Simulation summary

CoNi2Pd2 in I4/mmm / EAM (force field) / lowest optical phonon at the zone centre (negative if imaginary) 94.82 cm⁻¹
SrAu₂ in P6/mmm / PET-OMat-S (machine-learned potential) / lowest optical phonon at the zone centre (negative if imaginary) 45.62 cm⁻¹
Fe₄Cd₃Ge in P4/mmm / PET-OMat-S (machine-learned potential) / lowest optical phonon at the zone centre (negative if imaginary) -31.24 cm⁻¹
TaWIrRh₅ in Amm2 / PBEsol / lowest optical phonon at the zone centre (negative if imaginary) 107.9 cm⁻¹
OsSnPb in Ima2 / PET-OMat-S (machine-learned potential) / lowest optical phonon at the zone centre (negative if imaginary) -65.63 cm⁻¹
Hg₃Zn₂CdSe₃Te₃ in Cm / PET-MAD-S 1.6 (machine-learned potential) / lowest optical phonon at the zone centre (negative if imaginary) 27.85 cm⁻¹
Mn₃As₂O₈ in P-1 / PBEsol (remark: not the ground state) / lowest optical phonon at the zone centre (negative if imaginary) -80.94 cm⁻¹
Zn4Be3S6Se in R3m / PET-OMat-S (machine-learned potential) / lowest optical phonon at the zone centre (negative if imaginary) 42.65 cm⁻¹
SrEuPd₂As₂ in Imm2 / MACE-MPA-0 (machine-learned potential) / lowest optical phonon at the zone centre (negative if imaginary) 56.10 cm⁻¹
Cs₂LiCrH₆ in P-3m1 / PBEsol / lowest optical phonon at the zone centre (negative if imaginary) 42.84 cm⁻¹
Mg₃LaSc₂ in P4/mmm / HSE06 / lowest optical phonon at the zone centre (negative if imaginary) 73.78 cm⁻¹
C8H6F3NO in P-1, at 4.5 GPa / PET-OMat-S+D3(BJ) (machine-learned potential) / lowest optical phonon at the zone centre (negative if imaginary) 64.78 cm⁻¹